r2SCAN predicts that Co4Ru5 in I4/mmm, No. 139 (+2% uniaxial strain along [110]) has a cell parameter a of 7.767 Å, a lattice constant c of 3.640 Å, a calculated density of 11.21 g/cm3, a mean nearest-neighbour distance of 2.546 Å, a d_min(Co–first shell) of 2.543 Å and a first-shell Co bond distance (max.) of 2.609 Å.